* polar orthorhombic HfO2 [Pca21], F replacing O adjacent to C replacing O, charge +2, spin 1/2, on the O site with 3 Hf at a mean 2.10 Å and the O site with 3 Hf at a mean 2.10 Å, about C1 symmetry, nucleus: Hf with 7 O at 2.04 to 2.21 Å and 1 C at 2.85 Å, 2.85 Å from the atom with the most spin: PBEsol on HSE06 geometries (remark: the electron may be partly the host's own; the isotropic part lacks core polarization) ¹⁷⁷Hf Fermi contact hyperfine interaction 9.39 MHz, ¹⁷⁷Hf anisotropic hyperfine parameter b (A∥ = a + 2b) 1.30 MHz